Calculated properties

HSE06+D3 gives CaAt₂ (P3̄m1, No. 164) (+1% biaxial strain in the (0001) plane) a calculated band-gap energy of 3.83 eV.

DFT-LDA gives GeSi2 (P-3m1) (remark: doubtful: the gap is so narrow that the bands may be crossed or inverted) a calculated band-gap energy of 0.07 eV.

DFT (PBEsol) gives PdAu2 (Cmmm) a calculated band-gap energy of 0.00 eV.

DD-RSH-CAM gives Zn₅MgSe₂Te₄ (P3m1, No. 156) (-1.2% biaxial strain in the (0001) plane) a calculated band-gap energy of 1.88 eV.

PBEsol+D3 predicts that MgCdHg2Se4 (Amm2) has a calculated band-gap energy of 0.26 eV.

HSE06 hybrid DFT predicts that Mn2GeSe4 (I-42m) has a calculated band-gap energy of 2.04 eV.

HISS predicts that Pd₂RhIr₅Zr₈ (Cm, No. 8) has a calculated band-gap energy of 0.00 eV.

r2SCAN meta-GGA predicts that Sn₂Li₂La₃ (Immm, No. 71) has a calculated band-gap energy of 0.00 eV.

HSE06 hybrid DFT gives AuCuCs₂Cl₂Br₄ (I4/mmm, No. 139) a calculated band-gap energy of 1.33 eV.

HSE06 hybrid DFT predicts that InAl7As7Sb (Cm) has a calculated band-gap energy of 1.84 eV.

r2SCAN meta-GGA predicts that CrMo₂W₂N₅ (P3m1, No. 156) (P3m1 order with 14% unlike pairs) has a calculated band-gap energy of 0.00 eV.

LC-ωPBE gives TiPbAs₂O₈ (C2/m, No. 12) (+3% biaxial strain in the (010) plane) a calculated band-gap energy of 9.54 eV.